compound, symmetry, system, theory, remark, surface energy σ [J/m^2]
GaCa₂Sr(110) surface, "P4/mmm, no. 123", slab thickness = 10.6 Å, PET-OMat-S (machine-learned potential), -, 0.39
ullmannite (NiSbS), -, "(001) surface plane, slab thickness = 5.9 Å", PET-OMat-S (machine-learned potential), -, 0.41
MnMgSi(100) surface, "P4/nmm, no. 129", slab thickness = 3.8 Å, HSEsol, doubtful: it includes the strain energy of another functional's geometry, 1.30
Ca6PdBi2, P-62m, "(10-10) surface, 14.5 Å film", optB88-vdW, doubtful: it includes the strain energy of another functional's geometry, 0.62
CaPd2Au4, I4/mmm, "(101) surface, 4.2 Å film", hybrid DFT (HSE06), doubtful: it includes the strain energy of another functional's geometry, 1.10
Co5Ga4Al, P4/mmm, "(101) surface, 5.6 Å film", hybrid DFT (HSE06), doubtful: it includes the strain energy of another functional's geometry, 1.36
CsAsF₄(100) surface, "C2, no. 5", slab thickness = 7.6 Å, PET-MAD-S 1.6 (machine-learned potential), -, 0.10
RhV₂C(11-20) surface, "R3m, no. 160", slab thickness = 8.5 Å, MACE-MPA-0 (machine-learned potential), -, 2.81
YF₃(0001) surface, "P-3c1, no. 165", slab thickness = 10.4 Å, DFT-PBEsol, -, 0.52
NiCo₃SiGe(100) surface, "Pmn2₁, no. 31", slab thickness = 7.4 Å, DFT (r2SCAN), doubtful, 1.98
ScZr2Rh4Zn, R-3m, "(11-20) surface, 4.5 Å film", DFT (r2SCAN), -, 1.67
Al₂AsBi(110) surface, "I-42d, no. 122", slab thickness = 8.5 Å, MS0, doubtful: it includes the strain energy of another functional's geometry, 0.65